{"compound": "HfCp(NMe2)3 adsorbed on hydroxylated bixbyite Y2O3(111), with 3.1 bridging OH per nm²", "system": "undissociated, 0.52 molecules/nm²", "method": "r2SCAN+rVV10", "remark": "a bond of the surface opens", "length of the shortest adsorbate-to-surface C-Y bond [Å]": 3.02, "length of the shortest adsorbate-to-surface N-Y bond [Å]": 2.66, "length of the shortest adsorbate-to-surface Hf-O bond [Å]": 2.16, "largest adsorption-induced change in Hf-N bond length [Å]": 0.183, "largest adsorption-induced change in Hf-C bond length [Å]": 0.089, "largest adsorption-induced change in C-N bond length [Å]": 0.019}